Computed values

formula, system, functional, remark, product desorption energy [eV]
SiO₂(101) surface (α-cristobalite) bearing 4.9 OH/nm² as single silanols, "reaction O-Co(C5H5)* + NH3 → O-Co(NH2)* + CpH (co-reactant's ligand exchange; following O-H* + CoCp2 → O-Co(C5H5)* + CpH; the grafted Co is bonded to one O and one OH of the surface), 1.63 nm² supercell", HSE06-D3(BJ)//r2SCAN+rVV10, not checked against measurements; the reference surface isn't in its lowest form, 0.56